Si–N bond scission by N(CH3)4⁺/OH⁻ in water for the Si(NHSiH3)(OH)2-NHSiH3 cluster model of silicon nitride, 3 extra explicit H2O, [preassociated etchant] = 1 M, associative mechanism
functional: ωB97M-V/SMD//B3LYP-D4
remark: this method missed its lab check; ωB97M-V's Si-N barriers are far below those from measured etch rates
gas-phase electronic contribution to the activation free energy at 25 °C: 34.2 kJ/mol
solvation part of ΔG_act (continuum model, T = 25 °C): 15.3 kJ/mol
zero-point energy contribution to the Gibbs free energy of activation at 25 °C: -1.1 kJ/mol
ΔH_therm contribution to ΔG‡(25 °C): -7.6 kJ/mol
entropic contribution (−TΔS‡) to the Gibbs free energy of activation at 25 °C: 17.7 kJ/mol

the aqueous cleavage of the Ge-Si bond of Ge(OH)2-Si on an edge of a ten-atom cage cut from silicon and capped with H, as on a (100) face, with Si elsewhere (a cluster model of SiGe) by HF2⁻, 3 further explicit waters, etchant at 1 mol/L, associative path
functional: ωB97M-V/SMD//B3LYP-D4
remark: this method missed its lab check; ωB97M-V's barriers for Ge and SiGe are far above those from measured etch rates
gas-phase electronic contribution to the activation free energy at 25 °C: -39.7 kJ/mol
solvation part of ΔG_act (continuum model, T = 25 °C): 113.2 kJ/mol
zero-point energy contribution to the Gibbs free energy of activation at 25 °C: -9.7 kJ/mol
ΔH_therm contribution to ΔG‡(25 °C): -2.0 kJ/mol
entropic contribution (−TΔS‡) to the Gibbs free energy of activation at 25 °C: 60.6 kJ/mol

Si-H bond cleavage in Si(SiH3)3-H (Si cluster model) by aqueous F⁻, extra explicit waters: 2, etchant: 1 M, mechanism: associative
functional: ωB97M-V/SMD//B3LYP-D4
remark: this method missed its lab check
gas-phase electronic contribution to the activation free energy at 25 °C: 24.4 kJ/mol
solvation part of ΔG_act (continuum model, T = 25 °C): 39.2 kJ/mol
zero-point energy contribution to the Gibbs free energy of activation at 25 °C: -12.6 kJ/mol
ΔH_therm contribution to ΔG‡(25 °C): 1.6 kJ/mol
entropic contribution (−TΔS‡) to the Gibbs free energy of activation at 25 °C: 47.3 kJ/mol

Si–O bond-breaking reaction of the HF2⁻ anion with the silylated oxide or low-κ film model cluster Si(C2H5)(CH3)2-OSiH3 in water, extra explicit waters: 3, etchant: 1 M, mechanism: associative
functional: ωB97M-V/SMD//B3LYP-D4
remark: this method missed its lab check
gas-phase electronic contribution to the activation free energy at 25 °C: -30.1 kJ/mol
solvation part of ΔG_act (continuum model, T = 25 °C): 51.6 kJ/mol
zero-point energy contribution to the Gibbs free energy of activation at 25 °C: 11.1 kJ/mol
ΔH_therm contribution to ΔG‡(25 °C): 0.7 kJ/mol
entropic contribution (−TΔS‡) to the Gibbs free energy of activation at 25 °C: 52.8 kJ/mol

aqueous cleavage of the Si-N bond of SiCl(OH)2-NHSiH3 (a cluster model of nitride with leftover Cl) by two HF, 3 extra explicit H2O, [preassociated etchant] = 1 M, associative mechanism
functional: ωB97M-V/SMD//B3LYP-D4
remark: this method missed its lab check; ωB97M-V's Si-N barriers are far below those from measured etch rates
gas-phase electronic contribution to the activation free energy at 25 °C: 13.4 kJ/mol
solvation part of ΔG_act (continuum model, T = 25 °C): -35.9 kJ/mol
zero-point energy contribution to the Gibbs free energy of activation at 25 °C: 11.3 kJ/mol
ΔH_therm contribution to ΔG‡(25 °C): -3.4 kJ/mol
entropic contribution (−TΔS‡) to the Gibbs free energy of activation at 25 °C: 62.7 kJ/mol

aqueous reaction of H3PO4 with Si(NH2)3–NH2 (a molecular model of silicon nitride) to cleave the Si–N linkage, 1 extra explicit H2O, 1 M etchant, associative mechanism
functional: ωB97M-V/SMD//B3LYP-D4
remark: this method missed its lab check; ωB97M-V's Si-N barriers are far below those from measured etch rates
gas-phase electronic contribution to the activation free energy at 25 °C: -17.5 kJ/mol
solvation part of ΔG_act (continuum model, T = 25 °C): 80.2 kJ/mol
zero-point energy contribution to the Gibbs free energy of activation at 25 °C: -17.8 kJ/mol
ΔH_therm contribution to ΔG‡(25 °C): 5.9 kJ/mol
entropic contribution (−TΔS‡) to the Gibbs free energy of activation at 25 °C: -13.1 kJ/mol

cleavage of the SiH(OH)-Si back bond (the Si-Si bond) by water with NH3 as helper on an edge of a ten-atom Si cluster capped with H, representing a Si(100) face, in aqueous solution, 3 additional explicit water molecules, 1 M etchant, direct pathway without adduct formation
functional: ωB97M-V/SMD//B3LYP-D4
remark: this method missed its lab check
gas-phase electronic contribution to the activation free energy at 25 °C: -11.7 kJ/mol
solvation part of ΔG_act (continuum model, T = 25 °C): 0.3 kJ/mol
zero-point energy contribution to the Gibbs free energy of activation at 25 °C: 2.0 kJ/mol
ΔH_therm contribution to ΔG‡(25 °C): -0.6 kJ/mol
entropic contribution (−TΔS‡) to the Gibbs free energy of activation at 25 °C: 57.3 kJ/mol

Ge–N bond cleavage in GeF3-NHGe(OH)3 (a cluster model of an oxidized germanium nitride surface) by H3PO4 in aqueous solution, extra explicit waters: 3, etchant: 1 M, mechanism: associative
functional: ωB97M-V/SMD//B3LYP-D4
remark: this method missed its lab check
gas-phase electronic contribution to the activation free energy at 25 °C: 96.4 kJ/mol
solvation part of ΔG_act (continuum model, T = 25 °C): -31.6 kJ/mol
zero-point energy contribution to the Gibbs free energy of activation at 25 °C: -1.8 kJ/mol
ΔH_therm contribution to ΔG‡(25 °C): 0.7 kJ/mol
entropic contribution (−TΔS‡) to the Gibbs free energy of activation at 25 °C: -2.5 kJ/mol

H3PO4 attack on a Si(OSiH3)F2-OSiH3 cluster representing SiO2 with Si–O bond rupture in aqueous medium, extra explicit waters: 6, etchant: 1 M, mechanism: associative
functional: ωB97M-V/SMD//B3LYP-D4
remark: this method missed its lab check
gas-phase electronic contribution to the activation free energy at 25 °C: 34.2 kJ/mol
solvation part of ΔG_act (continuum model, T = 25 °C): -50.4 kJ/mol
zero-point energy contribution to the Gibbs free energy of activation at 25 °C: 15.0 kJ/mol
ΔH_therm contribution to ΔG‡(25 °C): -5.5 kJ/mol
entropic contribution (−TΔS‡) to the Gibbs free energy of activation at 25 °C: 73.6 kJ/mol

aqueous-phase reaction SiH3-SiH3 + OH⁻ (Si–Si cleavage, Si cluster model), extra explicit waters: 2, etchant: 1 M, mechanism: associative
functional: ωB97M-V/SMD//B3LYP-D4
remark: this method missed its lab check
gas-phase electronic contribution to the activation free energy at 25 °C: -80.2 kJ/mol
solvation part of ΔG_act (continuum model, T = 25 °C): 65.8 kJ/mol
zero-point energy contribution to the Gibbs free energy of activation at 25 °C: 8.6 kJ/mol
ΔH_therm contribution to ΔG‡(25 °C): -0.1 kJ/mol
entropic contribution (−TΔS‡) to the Gibbs free energy of activation at 25 °C: 43.4 kJ/mol

HF attack on a Ge(SiH3)(OH)2-SiH3 cluster representing SiGe with Ge–Si bond rupture in aqueous medium, no explicit water beyond the model, etchant concentration 1 mol·L⁻¹, direct mechanism, no adduct formed
functional: ωB97M-V/SMD//B3LYP-D4
remark: this method missed its lab check; ωB97M-V's barriers for Ge and SiGe are far above those from measured etch rates
gas-phase electronic contribution to the activation free energy at 25 °C: 180.5 kJ/mol
solvation part of ΔG_act (continuum model, T = 25 °C): 6.1 kJ/mol
zero-point energy contribution to the Gibbs free energy of activation at 25 °C: -12.4 kJ/mol
ΔH_therm contribution to ΔG‡(25 °C): -1.4 kJ/mol
entropic contribution (−TΔS‡) to the Gibbs free energy of activation at 25 °C: 4.5 kJ/mol

wet-chemical oxidation of the Ge-Si bond of the SiGe model cluster Ge(SiH3)2(OH)-SiH3 by AcOOH with HF in water, concerted oxidation pathway, 3 extra explicit waters, 1 mol L⁻¹ pre-associated etchant
functional: ωB97M-V/SMD//B3LYP-D4
remark: this method missed its lab check; ωB97M-V's barriers for Ge and SiGe are far above those from measured etch rates
gas-phase electronic contribution to the activation free energy at 25 °C: 58.7 kJ/mol
solvation part of ΔG_act (continuum model, T = 25 °C): 18.3 kJ/mol
zero-point energy contribution to the Gibbs free energy of activation at 25 °C: -6.7 kJ/mol
ΔH_therm contribution to ΔG‡(25 °C): -6.7 kJ/mol
entropic contribution (−TΔS‡) to the Gibbs free energy of activation at 25 °C: 12.7 kJ/mol

Si-Si oxidation by H2SO5(aq) at Si(OH)F-Si (edge of H-passivated Si10 cage, Si(100) cluster model), nonconcerted oxidation, 3 additional explicit H₂O, 1 M preformed etchant complex
functional: ωB97M-V/SMD//B3LYP-D4
remark: this method missed its lab check; a lower path may exist
gas-phase electronic contribution to the activation free energy at 25 °C: 52.5 kJ/mol
solvation part of ΔG_act (continuum model, T = 25 °C): -49.5 kJ/mol
zero-point energy contribution to the Gibbs free energy of activation at 25 °C: 5.3 kJ/mol
ΔH_therm contribution to ΔG‡(25 °C): -2.6 kJ/mol
entropic contribution (−TΔS‡) to the Gibbs free energy of activation at 25 °C: 64.4 kJ/mol

aqueous cleavage of the Hf-O bond of Hf(OH)3-OTi(OH)3 (a cluster model of doped or mixed HfO2) by acid hydrolysis with H3O⁺, 3 extra explicit H2O, [etchant] = 1 M, hydrolysis pathway
functional: ωB97M-V/SMD//B3LYP-D4
remark: this method missed its lab check; the metal has fewer neighbors than in many solids, so may react far more easily than its film; the metal may hold too few waters; ωB97M-V's barriers on metals are below measured ones; forms with a further bridge, which can be much lower, were left out
gas-phase electronic contribution to the activation free energy at 25 °C: 105.6 kJ/mol
solvation part of ΔG_act (continuum model, T = 25 °C): -53.3 kJ/mol
zero-point energy contribution to the Gibbs free energy of activation at 25 °C: 2.5 kJ/mol
ΔH_therm contribution to ΔG‡(25 °C): -4.4 kJ/mol
entropic contribution (−TΔS‡) to the Gibbs free energy of activation at 25 °C: 11.1 kJ/mol

cleavage of the Si–Si bond in the Si cluster model SiH2(SiH3)-SiH3 by aqueous OH⁻, 1 M etchant, no further explicit water, associative path
functional: ωB97M-V/SMD//B3LYP-D4
remark: this method missed its lab check; with so few waters the barrier may be far off
gas-phase electronic contribution to the activation free energy at 25 °C: -105.4 kJ/mol
solvation part of ΔG_act (continuum model, T = 25 °C): 98.1 kJ/mol
zero-point energy contribution to the Gibbs free energy of activation at 25 °C: 7.0 kJ/mol
ΔH_therm contribution to ΔG‡(25 °C): -1.5 kJ/mol
entropic contribution (−TΔS‡) to the Gibbs free energy of activation at 25 °C: 30.1 kJ/mol

hydrolysis of the Si–O bond in the SiO2 cluster model Si(OH)F2-OSiH3 by H2O in aqueous solution, microsolvated by 6 additional waters, in pure water, associative channel
functional: ωB97M-V/SMD//B3LYP-D4
remark: this method missed its lab check
gas-phase electronic contribution to the activation free energy at 25 °C: -13.4 kJ/mol
solvation part of ΔG_act (continuum model, T = 25 °C): -10.8 kJ/mol
zero-point energy contribution to the Gibbs free energy of activation at 25 °C: 6.2 kJ/mol
ΔH_therm contribution to ΔG‡(25 °C): -2.6 kJ/mol
entropic contribution (−TΔS‡) to the Gibbs free energy of activation at 25 °C: 53.6 kJ/mol

aqueous cleavage of the Si-Ge bond of SiH2-Ge on an edge of a ten-atom cage cut from silicon and capped with H, as on a (100) face, with Si elsewhere (a cluster model of SiGe) by water, pure water, 3 explicit water molecules added, direct reaction, no adduct formed
functional: ωB97M-V/SMD//B3LYP-D4
remark: this method missed its lab check; ωB97M-V's barriers for Ge and SiGe are far above those from measured etch rates
gas-phase electronic contribution to the activation free energy at 25 °C: 83.9 kJ/mol
solvation part of ΔG_act (continuum model, T = 25 °C): -14.8 kJ/mol
zero-point energy contribution to the Gibbs free energy of activation at 25 °C: -15.8 kJ/mol
ΔH_therm contribution to ΔG‡(25 °C): 0.6 kJ/mol
entropic contribution (−TΔS‡) to the Gibbs free energy of activation at 25 °C: 43.7 kJ/mol